{"compound": "clean TiN(100) surface", "system": "reaction [C5H7O2]* + Ru(EtCp)(dmpd) → dmpd* + [C5H7O2]Ru(EtCp)* (Ru(EtCp)(dmpd) = (2,4-dimethylpentadienyl)(ethylcyclopentadienyl)ruthenium) at a full inhibitor layer of acetylacetone (enol) (bound by Hacac → C5H7O2* + ½ H2; 3.4 per nm²), less one molecule per cell,, supercell area of 1.78 nm²", "method": "rev-vdW-DF2//r2SCAN+rVV10", "remark": "not checked against measurements; a structure isn't fully relaxed; from a constrained structure, not a true saddle", "ΔE‡ relative to the separated reactants [eV]": 4.99}
{"compound": "gas-phase ion-pair formation e⁻ + MgCl(SMe) → Mg(SMe)⁺ + Cl⁻ + e⁻", "method": "CCSD(T)//ωB97X-D3(BJ)", "remark": "not checked against measurements", "thermochemical threshold at 0 K [eV]": 8.31}
{"compound": "methylated amorphous SiO2 (a model of SiOCH), with 2.8 Si-CH3 and 1.4 OH per nm²", "system": "bis(ethylcyclopentadienyl)ruthenium adsorbed on a full inhibitor layer of tris(dimethylamino)(methyl)silane (bound by SiMe(NMe2)3 + H* → SiC5H15N2* + C2H7N; 0.7 per nm²), 1.45 nm² cell", "method": "transition-state theory on optB88-vdW//r2SCAN+rVV10", "remark": "not checked against measurements; one patch of a glass that a learned potential made; the slab may have a lower form; with estimated vibrations", "Arrhenius activation energy Ea,des for desorption of the intact molecule, T = 250 °C [eV]": 0.81, "150 °C rate constant for desorption as the intact molecule, as log10(k/s⁻¹)": 8.6, "250 °C rate constant for desorption as the intact molecule, as log10(k/s⁻¹)": 10.5, "350 °C rate constant for desorption as the intact molecule, as log10(k/s⁻¹)": 11.7}
{"compound": "cerium-doped HfO2 in the polar Pca2_1 phase, Ce on 37.5% of cation sites", "system": "at zero stress, single quasirandom Hf20Ce12O64 supercell without domain walls, tensor axes: 1 long axis, 3 along P (P = 0 in fluorite)", "method": "HSE06", "remark": "not checked against measurements; the polar phase is strongly distorted; functionals disagree widely", "piezoelectric coefficient e33 [C/m²]": 0.11}
{"compound": "gas-phase dissociative ionization e⁻ + In(vinyl) → In + C2H3⁺ + 2 e⁻", "method": "CCSD(T)//ωB97X-D3(BJ)", "remark": "not checked against measurements", "thermochemical threshold at 0 K [eV]": 11.21}
{"compound": "BO(a) → B(a) + O(a) dissociation step on the Rh(111) facet", "method": "RPBE//rev-vdW-DF2", "energy barrier for the surface reaction from the adsorbed initial state [eV]": 2.53}
{"compound": "isolated neutral C–S atom pair", "system": "lab energies for S on stationary C, classical scattering off the repulsive wall of the lowest electronic state found", "method": "scalar-relativistic r2SCAN", "remark": "not checked against measurements; the basis may hold a barely bound electron too tightly", "nuclear stopping cross section at 11008 eV [eV Å²]": 668}
{"compound": "zinc monosulfide", "space_group": "P63mc", "system": "I3 (T2) fault on the (0001) plane", "method": "r2SCAN", "expansion normal to the fault plane [Å]": -0.018, "change in electron potential energy across the fault in the direction of the cation face [eV]": -0.022}